With r2SCAN meta-GGA, we obtain for a sodium atom occupying an aluminum lattice site in tetragonal AlPt3 [P4/mbm] (1 out of 8) an a of 5.516 Å, a cell length c of 7.778 Å, a doped-site bond distance d_avg, averaged over the 10 nearest neighbours of 2.805 Å and a ΔV/V (per-atom volumes) of 0.322 %.
With r2SCAN meta-GGA, we obtain for the Ti-Rh-Pt-Au compound TiRhPtAu [I-4m2] an a of 3.992 Å and a cell length c of 7.657 Å.